DFT results

With DFT-r2SCAN, we obtain for rhombohedral Cd1 Hg2 Li4 Pd1 (R3m) a bulk modulus B0 of 51 GPa.